DFT results

With GGA-PBEsol, we obtain for a nitrogen dopant on an oxygen site in monoclinic gallium oxide (3-fold O site (2 tetrahedral Ga neighbors), q = 0, 1 unpaired e⁻) a d(N–Ga) for the 2 closest Ga atoms of 1.87 Å, a spring constant along the N–Ga axis for each of the 2 nearest Ga atoms of 13.2 eV/Å², a distance between N and its 3rd closest Ga neighbor of 1.94 Å and a N–Ga bond-stretching force constant k (3rd closest Ga atom) of 9.0 eV/Å².